Q: What does r²SCAN+U give for the (100) surface of Mg2Ni3O8 in C2/m (ending in Mg over 4 O, from the bulk band edges)?
A: The CBM depth below vacuum is 7.69 eV.

Task: estimate the r²SCAN with HSE06 band edges result for S at the O position (S_O) in cubic yttria in Ia-3, #206 (defect formation energy minimized over growth conditions) (remark: further charges may be stable).
Answer: formation energy with the Fermi level at midgap 2.15 eV

Q: What does DFT (r2SCAN) give for orthorhombic CaNb2O4 (110) in Pbcm, #57 (outermost layer 2 Nb, subsurface 4 O and Ca)?
A: The workfunction is 3.44 eV.

Task: estimate the r²SCAN with HSE06 band edges result for interstitial Be (Be_i) in cubic ZnBe3Se4 in P-43m, #215.
Answer: number of singly occupied orbitals in the +2 charge state 0.00, number of singly occupied orbitals in the 0 charge state 0.00, number of singly occupied orbitals in the -1 charge state 1 and number of singly occupied orbitals in the -2 charge state 0.00

Task: estimate the r²SCAN with HSE06 band edges result for Al at the Si position (Al_Si) in monoclinic Zn2Si2As3P in C2, #5.
Answer: trap level Et − Ev (0/−) 0.03 eV and trap depth Ec − Et (0/−) 1.76 eV

Task: estimate the DFT (r2SCAN) result for the (10-11) surface of Ru7B3 in P63mc (ending in 3 Ru over Ru2B2).
Answer: workfunction 4.67 eV

Task: estimate the hybrid DFT (HSE06) result for As at the S position (As_S) in monoclinic BaS2 (barium disulfide) in C2/c, #15.
Answer: trap level Et − Ev (+/0) 0.69 eV, trap depth Ec − Et (+/0) 2.02 eV, trap level Et − Ev (0/−) 1.53 eV and trap depth Ec − Et (0/−) 1.18 eV

Q: What does r²SCAN with HSE06 band edges give for Sb at the Ge position (Sb_Ge) in trigonal SrGeTeO6 in P312, #149 (defect formation energy minimized over growth conditions) (remark: further charges may be stable)?
A: The E_f(q = +1, EF = E_VBM) is -2.91 eV and the E_f(q = -1, EF = E_VBM) is 6.42 eV.

Task: estimate the DFT (r2SCAN) result for orthorhombic strontium plumbate (010) (outermost layer O, subsurface Pb and, on the other side, outermost layer SrO, subsurface O).
Answer: avg. surface energy γs 1.05 J/m², lowest empty surface level below the bottom of the conduction band 0.39 eV and mean direction-averaged surface stress (tensile positive) 1.0 N/m

Q: What does DFT (r2SCAN) give for Sr on Hf's site in HfZrO4 in Pc (an ordered alloy) (remark: the host may rearrange around Sr_Hf(+1))?
A: The trap level Et − Ev (+/0) is 0.04 eV.

Q: What does hybrid DFT (HSE06) give for monoclinic C4H6O4Zn in P21/c, #14?
A: The calculated electronic band gap of a single layer is 6.76 eV.

Q: What does r²SCAN+rVV10 with HSE06 band edges give for N at the O position (N_O) in orthorhombic V2O5 (vanadium(V) oxide) in Cmcm, #63 (site (0, 0.25, 0.57), multiplicity 8, Wyckoff letter f)?
A: The trap level Et − Ev (3+/2+) is 1.95 eV and the trap depth Ec − Et (3+/2+) is 1.76 eV.